[vdW-DF2] TaCl5 on W(110) precovered with 0.5 ML O in threefold hollow sites, (2×1) cell, coverage 0.88 per nm², reacted: split into TaCl3 (on O and W) and 2 × Cl (on W), 2 Ta-Cl bonds opened (remark: not checked against measurements; other products may be lower): energy change on reactive adsorption of the gas-phase molecule (negative if exothermic) = -1.50 eV
[r²SCAN ΔSCF on r²SCAN+rVV10 geometries] bare, distorted (100) surface of cubic TaN, N atom (bonded to 2 C and Ta; one of 3 alike) of intact adsorbed Ta(NMe2)5, surface coverage 0.65 nm⁻² (remark: not checked against measurements; the thin slab distorts; the surface is metastable, as it has a lower form; partly dissociated, with a bond stretched by over 18%; the slab is probably too thin, so it may be 0.4 eV off): initial-state part of the N 1s shift (relative to N bonded to 2 C and Ta in gaseous Ta(NMe2)5, a mean over 5 such atoms, after adding the adsorbate-free surface's work function) = 0.73 eV
[HSE06 hybrid DFT] corundum (Al2O3), pair made of Ca substituting for Al and the O vacancy, charge +2, spin 1/2, about C1 symmetry, nucleus: O with 4 Al at 1.86 to 2.00 Å, 2.61 Å from the atom with the most spin: ¹⁷O principal hyperfine coupling constant (smallest in magnitude) = 2.92 MHz, intermediate-magnitude principal value of the ¹⁷O hyperfine tensor = 2.96 MHz, largest-magnitude principal value of the ¹⁷O hyperfine tensor = -12.5 MHz, A_iso^core(¹⁷O) = 3.94 MHz
[HISS] interstitial B near the interface of amorphous SiO2 on amorphous InGaZnO4, 0.6 Å into the amorphous SiO2 from interface 2, bonded to 3 O at charge +3, bonded to 3 O at charge +1, Fermi level at the VBM of amorphous InGaZnO4, against α-rhombohedral B (remark: one site in one model; not converged with the cell's size; not checked against measurements): formation energy for a defect charge of +2 = -5.89 eV, formation energy for a defect charge of +1 = -3.55 eV
[binary-encounter-Bethe (BEB) theory on G0W0 levels//ωB97X-D3(BJ)] gaseous MnCp(CO)2(PH3), name: dicarbonyl(cyclopentadienyl)(phosphine)manganese (remark: not checked against measurements): total ionisation cross section σ_ion for 8 eV electrons = 0.184 Å², total ionisation cross section σ_ion for 10 eV electrons = 0.935 Å², total ionisation cross section σ_ion for 12 eV electrons = 2.04 Å², total ionisation cross section σ_ion for 15 eV electrons = 4.32 Å², total ionisation cross section σ_ion for 20 eV electrons = 9.82 Å², total ionisation cross section σ_ion for 30 eV electrons = 18.1 Å²
[harmonic transition-state theory on rev-vdW-DF2] NiSi(010) surface step CH2CNH(ad) → CH2CN(ad) + H(ad) (Ni/Si-terminated, cell edges b < a < c) (remark: this method missed its lab check on barriers): base-10 logarithm of the forward reaction rate constant in s⁻¹ at 200 °C = 0.2, base-10 logarithm of the forward reaction rate constant in s⁻¹ at 300 °C = 2.5, base-10 logarithm of the forward reaction rate constant in s⁻¹ at 400 °C = 4.0, lg(k_rev/s⁻¹) at 300 °C, site-normalised, unit coverages = 4.8, log10 of the reaction probability per gas-surface collision at 300 °C = 0.0
[HSE06 hybrid DFT] BN (F-43m), Ti substituting for B, charge -1, spin 1, about Td symmetry, nucleus: N with 3 B at 1.49 Å and 1 Ti at 1.89 Å, 1.89 Å from the atom with the most spin, mean of 4 alike: site-projected net spin of p character (PAW sphere) = -0.008 electrons
[r²SCAN+rVV10//rev-vdW-DF2] HCN on the Al-terminated (100) surface of NiAl (remark: the same calculation in rev-vdW-DF2 missed its lab check): chemisorption or physisorption energy (negative if bound) = -2.57 eV, formation energy taking CH4(g), NH3(g) and H2(g) as reference states = 1.02 eV
[ωB97M-V//ωB97X-D3(BJ)] gas-phase dissociation CoCp(CO)(NMe3) → Co(CO)(NMe3) + Cp (remark: not checked against measurements; a ground state's spin is unsure): BDE(0 K) = 2.96 eV
[r²SCAN ΔSCF] 4H-SiC (P63mc), As on Si's site next to B on Si's site, 4H polytype, charge 0, on the Si site with 4 C at 1.88 to 1.89 Å and the Si site with 4 C at 1.89 to 1.90 Å, atom: As with 4 C at 1.93 to 1.94 Å, part of the defect (remark: such values missed their lab check): As 3d XPS chemical shift vs. As on the Si site (q = +1) = -0.51 eV, initial-state contribution to the As 3d core-level shift relative to substitutional As on the Si site in charge state +1 = -0.50 eV, final-state contribution to the As 3d core-level shift relative to As on the Si site in charge state +1 = -0.01 eV
[PBEsol ΔSCF on HSE06 geometries] Si4O5N2/Si(001) interface, Si atom (bonded to 3 O at 1.64 to 1.66 Å and 1 Si at 2.48 Å; 1.3 Å from the defect's centre; 4.2 Å into the amorphous Si4O5N2 from the interface) at an O vacancy (charge 0; 4.2 Å into the amorphous Si4O5N2 from the interface) in a stack (remark: atoms' shifts narrowly missed their lab check; one small model of the interface; the frozen core made Si's shifts 12% too large in test molecules): Si 2p BE shift vs. the same atom without the defect = -0.56 eV, Si 2p core-level shift in the initial-state approximation, with respect to the same atom in the absence of the defect = 0.02 eV, contribution of final-state screening to the silicon 2p XPS shift compared with the same atom without the defect = -0.58 eV
[HSE06 on r²SCAN geometries] amorphous gallium-zinc oxide (2:1 Ga:Zn), O atom (bonded to 1 Ga and 2 Zn; 3.45 Å from the defect) at an O vacancy (charge +2; the missing O was bonded to 2 Ga and 2 Zn; nearest metals Ga at 2.1 Å, Ga at 2.3 Å, Zn at 2.4 Å, Zn at 2.7 Å and Ga at 3.6 Å) (remark: such values missed their lab check; a learned potential made the glass): ¹⁷O quadrupole coupling C_Q (eQV_zz/h) = 5.24 MHz